First-principles data

Within DFT-r2SCAN, the (11-20) surface of Fe7Co in P-6m2 (3.6 Å film) (remark: doubtful: the cells may differ in a second way, such as a distortion that only some of them made, so their differences needn't come from the stated change) is found to have a net spin moment of 2.85 Bohr magnetons per atom.

monoclinic MnZrS3 in P21/m, #11 was studied in MACE-MPA-0 (machine-learned potential), where its E_form equals -1.10 eV atom⁻¹.

Within DFT-r2SCAN, the (001) surface of Fe3Pt4Ni2 in C2/m (7.6 Å film) is found to have a mean nearest-neighbour (NN) spacing of 2.521 Å, a slab thickness between the outermost nuclei of 6.348 Å and a shortest interatomic distance of 2.480 Å.

Within DFT-PBEsol, monoclinic ordered In0.25Al0.75P0.75As0.25 in Cm, #8 is found to have a calculated electronic band gap of 1.39 eV.

A neutral C-on-Al antisite (3-fold site) in GdAl3C3 in P63/mmc (42-atom cell) was studied in DFT-PBEsol, where its density of states within about 0.4 eV of the Fermi energy equals 0.091 states/eV per atom, its spin polarisation in the vicinity of the Fermi level equals 4.44 %, its total spin magnetic moment of the cell equals 42.47 Bohr magnetons and its largest atomic spin magnetic moment equals 6.903 Bohr magnetons.

The (11-20) facet of rhombohedral Zr2GaC in R3m, #160 (6.6 Å thin film) was studied in DFT-PBEsol, where its work function Φ equals 2.77 eV.

Within DFT-r2SCAN, LaBiPbSnO6 in R3 (remark: doubtful: two programs disagree under PBEsol) is found to have a m_h* (harmonic average over directions) of 3.025 mₑ.

Within HSE06+D3, monoclinic ordered ZrSe1.5Te0.5 in Cc, #9 is found to have an average layer-to-layer distance of 6.698 Å.

Within DFT-HSE06, Ru4Ni3 in C2/m is found to have a calculated electronic band gap of 0.00 eV.

monoclinic Ni6Cu2SnPb11 in Pm, #6 was studied in DFT-r2SCAN, where its E_form equals 0.10 eV atom⁻¹.

The (100) facet of orthorhombic MgGaNO in Pca21, #29 (5.6 Å thin film) was studied in DFT (LDA), where its ionization potential (IP) equals 5.35 eV.

A phosphorus atom occupying a selenium lattice site (site 3 of 5) in trigonal ordered WSe1.25Te0.75 in P3m1, #156 (6.67% P doping) was studied in rev-vdW-DF2 (remark: doubtful), where its total spin magnetic moment of the cell equals 0.441 Bohr magnetons and its largest atomic spin magnetic moment equals 0.065 Bohr magnetons.

The (110) facet of cubic Ba2EuReO6 in Fm-3m, #225 (6.0 Å thin film) was studied in DFT-HSE06 (remark: not the ground state; doubtful), where its CBM depth below vacuum equals 1.87 eV.

Within HSE03, the (100) surface of Sc5GeTe4 in I4/m (18.2 Å film) (remark: doubtful: it includes the strain energy of another functional's geometry) is found to have a surface energy of 0.77 J/m2.

Within DFT (LDA), the (001) facet of tetragonal MnNi2 in I41/amd, #141 (21.5 Å thin film) (remark: doubtful: it includes the strain energy of another functional's geometry) is found to have a surface energy of 2.66 J/m2.

The (11-20) facet of hexagonal Hf4AuSnN2 in P-6m2, #187 (4.8 Å thin film) was studied in DFT-HSE06, where its work function Φ equals 3.52 eV.